Simulation summary

Compound; Case; Method; Remark; Result
gaseous Y(SMe)3; name: tris(methanethiolato)yttrium; PBE0-D3(BJ)//ωB97X-D3(BJ); not checked against measurements; "ionization energy without geometry relaxation 8.29 eV; IP_ad 7.81 eV; VEA 0.84 eV; AEA 0.97 eV; VDE of the anion 1.14 eV"
gaseous MoCp(allyl); name: (allyl)(cyclopentadienyl)molybdenum; r2SCAN-D4//ωB97X-D3(BJ); "not checked against measurements; a ground state's spin is unsure"; "ionization energy without geometry relaxation 6.44 eV; IP_ad 5.91 eV; VEA 0.56 eV; AEA 0.84 eV; VDE of the anion 0.85 eV"
gaseous thd; name: the neutral radical of the 2,2,6,6-tetramethyl-3,5-heptanedionato ligand; r2SCAN-D4//ωB97X-D3(BJ); not checked against measurements; "ionization energy without geometry relaxation 8.46 eV; IE_ad (rearranged cation structure) 6.07 eV; VEA 2.28 eV; VDE of the anion 3.10 eV"
gaseous BMe2(OtBu); name: (tert-butoxy)dimethylborane; PBE0-D3(BJ)//ωB97X-D3(BJ); not checked against measurements; "ionization energy without geometry relaxation 9.58 eV; IP_ad 8.94 eV"